C vacancy with added H near the interface of SiO2 on the polar faces of 4H-SiC, 4H-SiC(0001) Si-face/SiO2, interface no. 1, 3.8 Å on the semiconductor side; HSE06 (remark: one site in one model; not checked against measurements); ΔE_pass (molecular H2 reference, E_F at 4H-SiC midgap, negative if exothermic) -0.46 eV
a Si vacancy with added 2 H near the interface of HfO2/SiO2 on Si0.75Ge0.25(001) strained to Si, 3.1 Å into the Si0.75Ge0.25 from interface 1, the upper (001) face of Si0.75Ge0.25 against SiO2; HSE06 (remark: one site in one model; the defect moves or rebonds away from this site; not checked against measurements); passivation reaction energy relative to H2 molecules, with the Fermi level at Si0.75Ge0.25 midgap (negative if exothermic) -1.66 eV
V_O + H near the interface of a-SiO2 on a-InGaZnO4 (model 2), depth in a-InGaZnO4 = 3.2 Å, relative to interface 1; HISS (remark: one site in one model; the defect moves or rebonds away from this site; an unsure charge correction; a lower structure may be missing; the passivant doesn't stay bonded at the defect; includes a wider rearrangement of the stack; not checked against measurements); passivation energy with respect to molecular H2 for E_F at midgap of amorphous InGaZnO4 (exothermic < 0) -1.68 eV
V_O–H complex near the Si(001)/SiO2 interface, depth in a-SiO2 = 5.3 Å, relative to interface 1; HISS (remark: one site in one model; not checked against measurements); E(products) − E(reactants) for passivation by atom exchange with molecular H2, with ε_F at silicon midgap 0.92 eV